Simulation summary

| formula | system | theory | remark | ³¹P isotropic hyperfine interaction a_iso [MHz] | ³¹P anisotropic hyperfine coupling constant b (A∥ = a + 2b) [MHz] |
|---|---|---|---|---|---|
| β-silicon nitride | magnesium-phosphorus pair (Mg(Si)–P(Si)), charge +1, spin 1, about C1 symmetry, nucleus: P with 4 N at 1.57 to 1.69 Å, part of the defect, 3.58 Å from the atom with the most spin | PBEsol on HSE06 geometries | the isotropic part lacks core polarization; in a test radical the isotropic part was over 25% off the all-electron value | -2.62 | 0.38 |
| ZB indium phosphide | indium-site gold (Au(In)), charge +1, spin 3/2, about Td symmetry, nucleus: P with 4 In at 2.56 to 2.57 Å, 6.42 Å from the atom with the most spin, mean of 12 alike | PBEsol on HSE06 geometries | the ground state is unsure; a mean over unlike nuclei or directions; not a gapped ground state in this method; the isotropic part lacks core polarization; in a test radical the isotropic part was over 25% off the all-electron value | 7.67 | 4.12 |
| zinc-blende gallium phosphide | nitrogen-vacancy pair (N(P)–V(Ga)), charge -2, spin 1/2, about C1 symmetry, nucleus: P with 4 Ga at 2.36 to 2.41 Å, 7.45 Å from the atom with the most spin | hybrid DFT (HSE06) | the isotropic part lacks core polarization | 30.5 | 12.3 |